First-principles data

formula & symmetry & case & theory & shortest F-Ru interatomic distance [Å] & F offset from the closest perfect-lattice Ru position (a vacancy) [Å] \\
\hline
Ru & P63/mmc & F trapped at a vacancy, F next to 3 Ru & r²SCAN & 2.15 & 0.72 \\